Calculated properties

PBE0-D3(BJ) run on gaseous IrBr4 (remark: a ground state's spin is unsure) finished: distance from the central Ir to the ligand Br atom = 2.335 Å, intrinsic atomic orbital (IAO) charge of the central Ir atom = 0.80 e, QTAIM charge on the central Ir = 0.80 e
HSE06-D3(BJ)//r2SCAN+rVV10 run on (10-14) surface of NiCl2, reaction Ni(PMe3)* + PMe3(g) → Ni(PMe3)2* at a top Ni atom (originally bonded to 5 Cl), A = 1.44 nm² per surface cell (remark: not checked against measurements; another spin state is close in energy) finished: energy of reaction for ligand uptake = -0.09 eV
LC-ωPBE-D3(BJ)/SMD//B3LYP-D4 run on reaction Mo(O)2(OH)(OMo(O)2(OH)) + H2O = 2 Mo(O)2(OH)2 in aqueous medium, 1 M undissociated species in pure water, implicit solvent only (remark: checked against only a few measurements) finished: reaction free energy at 25 °C = 6.6 kJ/mol
r2SCAN ΔSCF on r2SCAN+rVV10 geometries run on am-InGaZnO4 with a surface OH concentration of 6.9 per nm², surface Ga atom (bonded to 3 O, and to O of the adsorbate; 1.2 Å below the adsorbate-free surface's top heavy atom) beside intact adsorbed Si(OEt)4, coverage 0.86 × 10¹⁴ cm⁻² (remark: its lab check passed, but had no case like this; one small patch, and a learned potential made the glass; the surface is metastable, as it has a lower form; partly dissociated, with a bond stretched by over 18%; a bond of the surface opens) finished: Ga 2p3/2 CLS relative to the substrate component = 0.52 eV, Ga 2p3/2 BE shift from the substrate line (initial-state part only) = 0.13 eV, Ga 2p3/2 final-state shift vs. the substrate line = 0.39 eV
PBE0-D3(BJ) on r2SCAN+rVV10 geometries run on hydrogen-free silicon oxycarbide glass with 9 atomic percent carbon (simulated as Si42C10O64), reaction Si-O + HF → Si-F + H-O of one molecule with one Si-O bond, one representative site, d(Si–O) = 1.6 Å, ∠Si–O–Si = 131°, attacked Si bound to 3 O + 1 C, leaving O to 2 Si (remark: the glass is a bond-switching model; the attacked bond doesn't fully break; a higher saddle may lie on the way) finished: calculated gamma-point energy gap of the simulation cell at the TS geometry = 6.61 eV
PBEsol on rescaled r2SCAN geometries run on Mo3Al in Pm-3n, O at a vacancy trap on the Mo sublattice (remark: not checked against measurements) finished: log10 of the vacancy concentration per host atom required to trap 50% of the O at 100 °C = -30.7, log10 of the vacancy concentration per host atom required to trap 50% of the O at 400 °C = -17.2, log10 of the vacancy concentration per host atom required to trap 50% of the O at 800 °C = -11.0
HSE06 on r2SCAN+rVV10 geometries run on layered hexagonal Al0.67Sc0.33N doped with 16.7 cat% La, held flat, lattice-matched in plane to wurtzite (0001), biaxially strained by -3%, one SQS supercell (Al24Sc16La8N48) (remark: this method missed its lab check) finished: calculated VBM–CBM gap (counting any defect levels) = 2.9 eV
r2SCAN+rVV10 + transition-state theory with a kT/h prefactor run on SiO2/Si0.75Ge0.25(001) interface with the Si0.75Ge0.25 strained to Si, Si dangling bond (backed by two Si and one Ge, a centre of the Pb family) near the interface, 0.9 Å into the Si0.75Ge0.25 from interface 1, total charge 0, reaction: Si-H + H2O → Si-OH + H2 (remark: one path at one site in one model; an end point may not be fully relaxed; the reactants have a lower arrangement; not checked against measurements) finished: common logarithm of the forward rate coefficient in s⁻¹, with zero-point correction, at 125 °C = -2.6, common logarithm of the forward rate coefficient in s⁻¹, with zero-point correction, at 400 °C = 4.0
r2SCAN+rVV10 run on amorphous MoO3 with 4.1 OH per nm² (a model of molybdenum's native oxide), reaction C3H9OSi* + H* → C3H10OSi at a full inhibitor layer of (dimethylamino)trimethylsilane (bound by SiMe3(NMe2) + H* → SiC3H9* + C2H7N; 2.7 per nm²), 1.46 nm² cell (remark: this method missed its lab check on layers' densities and losses; one patch of a glass that a learned potential made) finished: energy change of reaction, with the products still adsorbed = 0.56 eV, overall reaction energy to the desorbed, non-interacting products = 1.15 eV, energy cost of desorbing the volatile by-product = 0.59 eV
PBEsol on rescaled r2SCAN geometries run on CuAl2 in I4/mcm, self-supporting film (orientation (100), thickness 0.5 nm), 5 atomic planes thick, aluminum outermost on each side, initially 1.09 Å from the aluminum plane beneath (remark: not checked against measurements) finished: formation energy per atom relative to the bulk compound at 0 K (chemical potential of excess atoms taken from aluminum metal) = 0.492 eV atom⁻¹, excess energy normalised by nominal surface area (T = 0 K, extra atoms referred to aluminum metal) = 1.37 J/m²
DD-PBE0 on r2SCAN geometries run on an extra K atom in amorphous La2O3, charge +1, mean over cells (remark: not checked against measurements; a learned potential made the glass; a lower path may be missing; a saddle is unconfirmed) finished: overall barrier to travel 10 Å from the most stable position = 3.24 eV
binary-encounter-Bethe (BEB) theory on Hartree-Fock orbitals with an ωB97M-V threshold run on gaseous InMe2(acac), name: (acetylacetonato)dimethylindium (remark: not checked against measurements) finished: total electron-impact ionization cross section Q_ion(70 eV) = 23.2 Å², total electron-impact ionization cross section Q_ion(100 eV) = 23.0 Å², total electron-impact ionization cross section Q_ion(200 eV) = 18.9 Å², total electron-impact ionization cross section Q_ion(500 eV) = 11.4 Å², total electron-impact ionization cross section Q_ion(1000 eV) = 7.04 Å²
DD-RSH-CAM run on zincblende InP in F-43m, interstitial F (remark: a lower state may be missing; this method missed its lab check) finished: highest stable charge state = 1 e, minimum stable charge q_min = -1 e
HSE06 run on an O vacancy with added Cl near the interface of amorphous SiO2 on amorphous InGaZnO4, 0.8 Å into the amorphous InGaZnO4 from interface 1 (remark: one site in one model; not checked against measurements) finished: Cl binding energy at fixed charge state q = +1 (free-atom reference, positive = bound) = 4.34 eV
ωB97M-V//ωB97X-D3(BJ) run on gaseous SiF3(OSiMe3), name: trifluoro(trimethylsiloxy)silane (remark: the ion is at best metastable) finished: contribution of silicon 3p atomic orbitals to the molecular orbital holding the excess electron in the relaxed anion = 36 %, contribution of silicon 3s atomic orbitals to the molecular orbital holding the excess electron in the relaxed anion = 31 %, contribution of fluorine 2p atomic orbitals to the molecular orbital holding the excess electron in the relaxed anion = 19 %, excess-electron MO fraction outside the free atoms' occupied AO shells (optimized anion) = 9 %, root-mean-square radius of the excess electron's orbital at the optimized anion geometry = 1.8 Å
PBE0-D3(BJ)//ωB97X-D3(BJ) run on the gas-phase dissociative electron attachment e⁻ + SiH2(NHtBu)2 → SiH(NHtBu)2 + H⁻ (remark: not checked against measurements) finished: 0 K thermochemical limit for the reaction = 3.17 eV
r2SCAN-D4//ωB97X-D3(BJ) run on gaseous Re(O)Me, name: methyloxorhenium (remark: not checked against measurements; a ground state's spin is unsure) finished: adiabatic ionisation potential (AIP) = 8.18 eV, EA_ad = 0.96 eV, anion VDE = 1.17 eV
r²SCAN run on NiAl in Pm-3m, interstitial Br, most favorable position, Br surrounded by 4 Ni and 4 Al atoms finished: Br LVM energy (lowest of 3 modes, fixed host) = 26 meV, energy quantum of the second-highest of the three localised bromine vibrations with the host held fixed = 27 meV, highest vibrational mode energy ħω of Br (host atoms fixed) = 35 meV
HSE06 run on rutile GeO2 in P4_2/mnm, Co incorporated on the Ge sublattice, most stable geometry for each charge state (remark: the supercell may bias an open shell's anisotropy; not checked against measurements) finished: strain derivative of the defect formation energy, dE_f/dε, for biaxial tension in the (001) plane, q = -2, EF at the VBM = -135 meV/%, formation energy strain slope, uniaxial tension ∥ [100], q = -2, EF − E_VBM = 0 = -37 meV/%
transition-state theory on r2SCAN+rVV10 run on Si(100)-(2×1), with one H on each dimer atom, Mo(C6H6)2 adsorbed, 1.18 nm² cell, gas at 10 Pa (remark: not checked against measurements; a structure isn't fully relaxed) finished: log10 of the equilibrium fractional coverage by the intact molecule at 250 °C, ignoring reactions = -7.5
LAK on r2SCAN geometries run on amorphous indium gallium oxide with an atomic In:Ga ratio of 1:1, Ga atom (bonded to 4 O; 3.45 Å from the defect) at an O vacancy (charge 0; the missing O was bonded to 3 In and 1 Ga; nearest metals Ga at 1.8 Å, In at 1.8 Å, In at 2.2 Å, In at 2.5 Å and Ga at 3.3 Å) (remark: such values missed their lab check; a learned potential made the glass) finished: C_Q(⁷¹Ga) = 9.5 MHz
rev-vdW-DF2 run on reaction Ti(cyclo[CCHCHCHCHCH])(C6H6)* → Ti(C6H6)* + cyclo[CCHCHCHCHCH]* on Si-terminated C49-TiSi2(021) (axes a < c < b) (remark: this method missed its lab check) finished: ETS − EIS, with the adsorbed reactant as initial state = 0.53 eV
ωB97M-V/SMD//B3LYP-D4 with 12 explicit outer waters run on reaction [Cu(OH)(H2O)5]⁺ ⇌ [Cu(OH)2(H2O)3] + H2O + H⁺ in aqueous solution (remark: this method missed its lab check; the method's mean absolute error on like measurements is 1.6 log units) finished: pK_a at 25 °C = 8.7, standard reaction Gibbs energy at 25 °C = 49.5 kJ/mol
a collision-limit estimate on CCSD(T)//PBE0-D3(BJ) with Lindemann falloff run on gas-phase reaction NbCl5 → NbCl4 + Cl (remark: not checked against measurements) finished: decadic logarithm of the maximum rate coefficient in s⁻¹ at 300 °C in 100 Pa of N2 = -7.7